- cadmium silicon phosphide (I-42d, #122), (110)-oriented surface, 14.0 Å thick film: hybrid DFT (HSE06) EA 4.12 eV
- Sr2Sb (I4/mmm, #139), (100)-oriented surface, 4.9 Å thick film: WC EA 0.43 eV